Simulation summary

crystal  case  theory  distance from the Hf atom to its nearest neighbour, Se (charge -2) [Å]  displacement of the Hf atom from the lattice site (charge -2) [Å]  distance from the Hf atom to its nearest neighbour, Se (charge -3) [Å]  displacement of the Hf atom from the lattice site (charge -3) [Å]
alpha-As2Se3  Hf-for-As substitution, on the 4e site with 3 Se neighbours at a mean 2.42 Å  HSE06 hybrid DFT  2.51  0.85  2.49  0.84